- monoclinic In2GaN3 in Cm, #8: r2SCAN E_form -0.26 eV per atom
- triclinic Pt13B2 in P-1, #2: r2SCAN E_form -0.10 eV per atom
- monoclinic Pb3Sn3Se5S in Cm, #8: vdW-DF3-opt2 E_form -0.49 eV per atom
- monoclinic ordered GeSe0.5S0.5 in P21/m, #11: r²SCAN+rVV10 E_form -0.24 eV per atom